Computed values

Formula  System  Theory  V/N_cation at the transition state [Å^3]  Saddle-point c/a ratio  Calculated band gap (at the transition state) [eV]
Zn0.67Mg0.33O (wurtzite), Hf content 4.17% of cation sites, compensating cation vacancies 4.17% of cation sites  no applied stress, one quasirandom Zn28Mg16Hf2O48 supercell, single-domain homogeneous reversal by way of the h-BN-type structure  r2SCAN+rVV10  22.81  1.341  2.23